{"formula": "Zn2BeTeSe2", "sg": "Cm, monoclinic", "xc": "PBEsol", "m_e* [m_0]": 0.13}
{"formula": "SbH4I", "sg": "P4/nmm, tetragonal", "xc": "rev-vdW-DF2", "m_e* [m_0]": 0.67}
{"formula": "Ge2Sb2S2Te3", "sg": "Cm, monoclinic", "xc": "rev-vdW-DF2", "remark": "doubtful", "m_e* [m_0]": 0.23}
{"formula": "K2O6IBr", "sg": "R3m, rhombohedral", "xc": "PBEsol", "m_e* [m_0]": 0.51}
{"formula": "CaSr4S5", "sg": "I4/mmm, tetragonal", "xc": "PBEsol", "remark": "doubtful", "m_e* [m_0]": 0.40}
{"formula": "SnZrS4", "sg": "C2/c, monoclinic", "xc": "GLLB-SC", "m_e* [m_0]": 0.67}
{"formula": "Zn4HgSeTe4", "sg": "R3m, rhombohedral", "xc": "r²SCAN", "m_e* [m_0]": 0.08}
{"formula": "Bi2MgTe4", "sg": "R-3m, rhombohedral", "xc": "r2SCAN+D3(BJ)", "remark": "doubtful", "m_e* [m_0]": 0.16}
{"formula": "ZrBrCl", "sg": "R3m", "case": "sheet, 4 layers", "xc": "HSE06+D3(BJ)", "m_e* [m_0]": 0.79}
{"formula": "HfCu2Tl2Se4", "sg": "C2/m, monoclinic", "xc": "LDA", "remark": "doubtful: the gap is so narrow that the bands may be inverted", "m_e* [m_0]": 0.30}
{"formula": "Cd5SeTe4", "sg": "Imm2", "xc": "PBEsol", "m_e* [m_0]": 0.05}
{"formula": "BiGaPd2Ti2", "sg": "I-42d, tetragonal", "xc": "optB86b-vdW", "m_e* [m_0]": 0.84}
{"formula": "RbKGeI4", "sg": "Cmcm, orthorhombic", "xc": "PBEsol", "remark": "doubtful: it relaxed to a cell whose proportions differ from the given one's by over 8%", "m_e* [m_0]": 0.13}
{"formula": "Bi2Sb4SeTe8", "sg": "Cm, monoclinic", "xc": "r2SCAN+D3(BJ)", "remark": "doubtful", "m_e* [m_0]": 0.15}
{"formula": "BiSr2I", "sg": "R-3m, rhombohedral", "xc": "r²SCAN", "m_e* [m_0]": 0.39}
{"formula": "Hf2SnS6", "sg": "P-31m", "case": "sheet, 3 layers", "xc": "rVV10", "m_e* [m_0]": 0.39}
{"formula": "Al5GaS6", "sg": "Cm", "xc": "r2SCAN+D3(BJ)", "m_e* [m_0]": 0.87}
{"formula": "V2Ca3O8", "sg": "R-3m, rhombohedral", "xc": "PBEsol", "m_e* [m_0]": 2.05}
{"formula": "Ga3Cu3S4O2", "sg": "P-1, triclinic", "xc": "r²SCAN", "remark": "doubtful", "m_e* [m_0]": 0.32}
{"formula": "HfIn2Cl2Br4", "sg": "C2/m, monoclinic", "xc": "optB88-vdW", "remark": "doubtful", "m_e* [m_0]": 1.55}
{"formula": "HgK2Te2", "sg": "C2/m, monoclinic", "xc": "LDA", "m_e* [m_0]": 0.30}
{"formula": "In6AlGaSb8", "sg": "Amm2", "xc": "r²SCAN", "remark": "doubtful: the gap is so narrow that the bands may be inverted", "m_e* [m_0]": 0.02}
{"formula": "TiGaAlO5", "sg": "Cmc2_1, orthorhombic", "xc": "r²SCAN", "m_e* [m_0]": 2.80}
{"formula": "Al2S2Se", "sg": "C2/m, monoclinic", "case": "2D slab, 1 layer", "xc": "HSE06+D3", "m_e* [m_0]": 0.73}